* hexagonal Zr3GeN2 (P6_3/mmc): r²SCAN (remark: metallic, and in good metals electrons carry most of the heat) bulk/shear modulus ratio 1.89, v_l 6.79 km/s, shear sound velocity 3.78 km/s, Debye velocity 4.21 km/s, Debye characteristic temperature 514 K, lower limit of lattice thermal conductivity 1.3 W m-1 K-1
* hexagonal NbNiCu (P-6m2): r²SCAN (remark: metallic, and in good metals electrons carry most of the heat) bulk/shear modulus ratio 2.90, v_l 5.67 km/s, shear sound velocity 2.75 km/s, Debye velocity 3.09 km/s, Debye characteristic temperature 390 K, lower limit of lattice thermal conductivity 1.1 W m-1 K-1